Computed values

We ran DFT (r2SCAN) on the (100) surface of AgBi4Cu3W8O32 (P-1) and found that its specific surface energy is 0.43 J m-2.
We ran r2SCAN+rVV10 on the (111) orthorhombic Sc2GaAs surface (Cmcm) and found that its specific surface energy is 1.16 J m-2.
We ran DFT (r2SCAN) on the (001) orthorhombic Pt2Al surface (Pmma) and found that its specific surface energy is 2.07 J m-2.
We ran DFT (r2SCAN) on the (100) tetragonal Rb3Ge4 surface (P-4) (remark: perhaps lowered by a distortion) and found that its specific surface energy is 0.16 J m-2.